DFT results

Formula	Theory	Remark	Result
a single W adatom on Ta(110) with In in a quarter of its top layer	r2SCAN+rVV10	probably depends on the cell's size; the added element's arrangement is assumed	d_TS(ad–Ta), shortest, lowest-barrier hop 2.36 angstrom; saddle-point height over the outermost atom of the clean surface, lowest-energy hopping path 1.29 angstrom; Bader charge in the transition state (TS) of the easiest hop -0.43 e; magnitude of the adatom's Hirshfeld magnetic moment (spin only) at the easiest hop's transition state 0.00 μB
adsorbed S monomer on clean θ-TaN(0001) (Ta-terminated)	rev-vdW-DF2	-	shortest distance to an Ta atom at the most stable adsorption site 2.47 angstrom; z_ad − z_top(clean) at the lowest-energy site 1.77 angstrom; Bader charge at the lowest-energy site -0.96 e; absolute Hirshfeld spin moment of the adatom at its most stable site 0.00 μB